First-principles data

L12 LaPb₃, under biaxial strain of +2% in the (001) plane by r2SCAN (remark: doubtful) -> mean Fermi velocity 5.470 10⁵ m/s, energy relative to the unstrained cell 3.436 meV/atom
Cd₂Zn₃S₄Se [R3m, #160] by LDA -> computed band gap 1.04 eV
Fe3CoPt3Ni5 [Pmm2] by RPBE -> net moment 1.28 μB/atom
wurtzite BeO [P6₃mc, #186], under biaxial strain of +3.6% in the (0001) plane by LDA -> computed band gap 6.59 eV; vs experimental value: unstrained BeO (P63mc): band gap 10.59 eV (ground-state structure, not zinc-blende; at Γ)
PdAu₄ [C2/m, #12] by PBEsol (remark: doubtful: the k-mesh, or the interpolation on it, may be too coarse) -> density of states within about 0.2 eV of the Fermi level 0.328 states/eV per atom
BiSb3Te6, sheet, +1% biaxial strain in its plane by PBEsol -> energy relative to the unstrained cell 1.211 meV/atom, mean in-plane stress, positive in tension 0.735 N/m
Al₂TaVO₈ [Cm, #8] by PBEsol -> mean distance from the V site to its 6 nearest neighbours 1.939 Å
Cd₂TeS [P4̄m2, #115] by LDA (remark: doubtful: the gap is so narrow that the bands may be inverted) -> mean electron mass 0.03 m_e